DFT results

compound & symmetry & case & functional & remark & result \\
\hline
bare Ru(0001) & - & H2O adsorbed on a full inhibitor layer of hexafluoroacetylacetone (enol) (bound by Hhfac → C5HO2F6* + ½ H2; 2.5 per nm²), 1.57 nm² cell & rev-vdW-DF2//r²SCAN+rVV10 & r2SCAN+rVV10 missed its lab check on layers' densities and losses; includes a rearrangement of the surface & energy of molecular adsorption, with negative values meaning bound -0.70 eV \\
amorphous InZnO_x (In/Zn = 1/2) & - & O atom (bonded to 3 In; 1.83 Å from the defect) at interstitial H (charge +1; as a hydroxyl; nearest metals Zn at 2.5 Å, Zn at 2.5 Å, In at 2.7 Å, In at 2.9 Å and Zn at 3.1 Å) & DFT-r2SCAN & such values missed their lab check; a learned potential made the glass; includes a lasting rearrangement of the glass & ¹⁷O QCC (C_Q) 2.90 MHz; EFG tensor asymmetry 0.51 \\
Ge-Ge scission by OH⁻(aq) (Ge model cluster: GeH(OH)$_{2}$-GeH$_{3}$) & - & 3 additional explicit water molecules, 1 M etchant, associative mechanism & LC-ωPBE-D3(BJ)/SMD//B3LYP-D4 & this method missed its lab check & ΔG$_{PC}$ relative to isolated reactants (T = 25 °C) 1.9 kJ mol⁻¹ \\
the gas-phase dissociative electron attachment e⁻ + CoCl2Br → CoClBr + Cl⁻ & - & - & r²SCAN-D4//ωB97X-D3(BJ) & not checked against measurements & 0 K thermochemical limit for the reaction -1.00 eV \\
BF3 adsorbed on bare W(110) & - & coverage 0.88 per nm², intact & r²SCAN+rVV10 & - & distortion energy of the surface on adsorption 0.08 eV; E$_{def}$(adsorbate) 1.77 eV; interaction energy between the deformed adsorbate and the deformed surface -2.77 eV; E$_{ads}$,nl (nonlocal dispersion part of the adsorption energy) -0.30 eV; change in zero-point energy upon adsorption -0.02 eV; highest harmonic wavenumber of the adsorbate 1046 cm⁻¹ \\
orthorhombic Al$_{6}$Re & Cmcm & monocrystalline with (111) top facet, current flow along [1$\bar{1}$0], zero surface specularity & r²SCAN + a Boltzmann size-effect model & not checked against measurements; its bulk resistivity comes from a calculation that missed its lab check & 295 K resistivity of a square nanowire, 5 nm × 5 nm cross-section 157 μΩ·cm; 295 K resistivity of a square nanowire, 10 nm × 10 nm cross-section 109 μΩ·cm; 295 K resistivity of a square nanowire, 20 nm × 20 nm cross-section 86.1 μΩ·cm \\
amorphous HfO2 with 6.7 OH per nm² & - & MoCl5 adsorbed on a full inhibitor layer of acetylacetone (enol) (bound by Hacac + OH* → C5H7O2* + H2O; 3.3 per nm²), less one molecule per cell,, 1.19 nm² cell & transition-state theory on optB88-vdW//r²SCAN+rVV10 & not checked against measurements; one patch of a glass that a learned potential made; with estimated vibrations & Arrhenius E$_{des}$ for intact molecular desorption at 400 °C 0.83 eV; decadic logarithm of the molecular desorption rate constant in s⁻¹ at 250 °C 8.6; decadic logarithm of the molecular desorption rate constant in s⁻¹ at 400 °C 10.4; decadic logarithm of the molecular desorption rate constant in s⁻¹ at 550 °C 11.5 \\
amorphous InGaZnO4 & - & O atom (neighbours Ga at 1.87 Å (which has 4 O), Ga at 1.90 Å (4 O), In at 2.13 Å (5 O); 2.42 Å from the defect) at an O vacancy (charge +2; the missing O was bonded to 3 In and 1 Ga; nearest metals In at 2.2 Å, Ga at 2.4 Å, In at 2.4 Å, In at 2.6 Å and Ga at 3.4 Å) & LAK with a full core hole on r²SCAN geometries & such values missed their lab check; a learned potential made the glass & defect-induced shift of the same atom's O K-edge onset 0.16 eV; ΔE$_{centroid}$ (O K-edge XAS, relative to the same atom without the defect) -0.37 eV \\